DFT results

| Formula | Space group | Method | Remark | Result |
|---|---|---|---|---|
| KMg3ZnPAs2 | Pmm2 | DFT (PBEsol) | doubtful | hole mass (harmonic mean over directions) 0.580 m_e |
| ordered CdS0.75Te0.25 | Pm, no. 6 | DFT (PBEsol) | - | hole mass (harmonic mean over directions) 0.206 m_e; shear modulus (Hill average) 15.78 GPa; Young's modulus (Hill average) 43.16 GPa; highest zone-centre vibration of the computed cell 282.6 cm⁻¹; Poisson's ratio (Hill average) 0.367; longitudinal speed of sound in a polycrystal 3.802 km/s |